Calculated properties

Crystal, Symmetry, Functional, Remark, Density of states within about 0.4 eV of the Fermi level [states/eV per atom]
Zr5VN6, P-3m1, r2SCAN+rVV10, not the ground state; doubtful, 0.455